| crystal | case | functional | remark | result |
|---|---|---|---|---|
| amorphous HfO2 with 6.7 OH per nm², then modified (added HF: 1.7 per nm²) | recoil ejection of HfF(OH) from the surface, outward-normal kick to HfF(OH) (4× Hf-O surface bonds, Hf at −2.06 Å relative to the highest atom), 1.19 nm² cell area, 0 K, one trajectory, 10.69 eV recoil, fragment comprising the kicked atoms and ligands that remained bound to them, less any that dissociated | r2SCAN molecular dynamics | may be off, as the trajectory didn't conserve energy well; a learned potential made the glass | restoring force acting on the outgoing fragment, t = 264.75 fs 1.42 eV/Å; restoring force acting on the outgoing fragment, t = 343.86 fs -0.54 eV/Å |
| hydroxylated monoclinic ZrO2(-111), with 4.5 bridging OH per nm² | recoil ejection of Zr from the surface, kick along the outward normal to the Zr atom, which has 6 Zr-O bonds to the surface and lies 2.05 Å below the highest atom, 1.33 nm² cell at 0 K, one trajectory after a recoil of 23.0 eV, the departing fragment being the kicked atoms with any ligands that hung on them, less any that have broken away | r2SCAN molecular dynamics | may be off, as the trajectory didn't conserve energy well | restoring force acting on the outgoing fragment, t = 7.85 fs 5.41 eV/Å; restoring force acting on the outgoing fragment, t = 16.21 fs 6.98 eV/Å; restoring force acting on the outgoing fragment, t = 23.68 fs 8.70 eV/Å; restoring force acting on the outgoing fragment, t = 34.18 fs 10.29 eV/Å; restoring force acting on the outgoing fragment, t = 47.68 fs 5.96 eV/Å; restoring force acting on the outgoing fragment, t = 64.18 fs 5.58 eV/Å |
| (100)-oriented molybdenum with 1.3 × 10¹⁴ nitrogen atoms/cm² added to its bare surface | recoil ejection of MoN from the surface, outward-normal kick to the whole MoN group incl. shared ligands, 9 Mo-Mo and 4 N-Mo bonds to the surface, Mo 0.60 Å below the highest atom, 0.79 nm² cell, 0 K, single trajectory at 8.047 eV recoil, departing fragment = kicked atoms plus ligands still attached, minus any that broke away | r2SCAN molecular dynamics | - | restoring force acting on the outgoing fragment, t = 15.04 fs 4.64 eV/Å; restoring force acting on the outgoing fragment, t = 30.85 fs 4.40 eV/Å; restoring force acting on the outgoing fragment, t = 53.29 fs 0.04 eV/Å; restoring force acting on the outgoing fragment, t = 75.75 fs 1.77 eV/Å; restoring force acting on the outgoing fragment, t = 101.01 fs 3.94 eV/Å; restoring force acting on the outgoing fragment, t = 145.92 fs -2.28 eV/Å |
| initially clean Si(100)-p(2×2) (asymmetric dimers) with 13.5 Br/nm² added | recoil ejection of SiBr3 from the surface, kick along the outward normal to the group SiBr3 as a whole, which has 1 Si-Si bond to the surface and whose Si lies 2.04 Å below the highest atom, 1.18 nm² cell at 0 K, one trajectory after a recoil of 2.562 eV, the departing fragment being the kicked atoms with any ligands that hung on them, less any that have broken away | r2SCAN molecular dynamics | - | restoring force acting on the outgoing fragment, t = 739.12 fs 0.65 eV/Å |
| reconstructed bare β-Si3N4(0001) | recoil ejection of Si from the surface, kick along the outward normal to the Si atom, which has 3 Si-N bonds to the surface and lies 0.66 Å below the highest atom, 1.50 nm² cell at 0 K, one trajectory after a recoil of 17.81 eV, the departing fragment being the kicked atoms with any ligands that hung on them, less any that have broken away | r2SCAN molecular dynamics | - | restoring force acting on the outgoing fragment, t = 44.06 fs 3.82 eV/Å; restoring force acting on the outgoing fragment, t = 58.09 fs 5.72 eV/Å; restoring force acting on the outgoing fragment, t = 76.22 fs 3.77 eV/Å; restoring force acting on the outgoing fragment, t = 87.84 fs 4.13 eV/Å |
| initially bare Al(111), then modified (added H: 14.5 per nm²) | recoil ejection of AlH from the surface, kick along the outward normal to the group AlH as a whole, which has 3 Al-H bonds to the surface and whose Al lies 1.58 Å below the highest atom, 0.83 nm² cell at 0 K, one trajectory after a recoil of 4.146 eV, the departing fragment being the kicked atoms with any ligands that hung on them, less any that have broken away | r2SCAN molecular dynamics | - | restoring force acting on the outgoing fragment, t = 116.72 fs 0.94 eV/Å; restoring force acting on the outgoing fragment, t = 141.55 fs 0.39 eV/Å |
| initially clean Ge(100)-p(2×2) (asymmetric dimers) with 18.8 O/nm² added | recoil ejection of GeO from the surface, kick along the outward normal to the group GeO as a whole with ligands that it shared with its neighbours, which has 3 Ge-O and 1 O-Ge bonds to the surface and whose Ge lies 1.11 Å below the highest atom, 1.28 nm² cell at 0 K, one trajectory after a recoil of 18.21 eV, the departing fragment being the kicked atoms with any ligands that hung on them, less any that have broken away | r2SCAN molecular dynamics | - | restoring force acting on the outgoing fragment, t = 100.11 fs 1.10 eV/Å; restoring force acting on the outgoing fragment, t = 134.23 fs 1.22 eV/Å; restoring force acting on the outgoing fragment, t = 181.9 fs 0.67 eV/Å |
| (0001)-oriented ruthenium with 1.3 × 10¹⁴ oxygen atoms/cm² added to its bare surface | recoil ejection of RuO from the surface, outward-normal kick to the whole RuO group incl. shared ligands, 9 Ru-Ru and 2 O-Ru bonds to the surface, Ru 1.09 Å below the highest atom, 0.76 nm² cell, 0 K, single trajectory at 10.3 eV recoil, departing fragment = kicked atoms plus ligands still attached, minus any that broke away | r2SCAN molecular dynamics | - | restoring force acting on the outgoing fragment, t = 167.72 fs -0.86 eV/Å |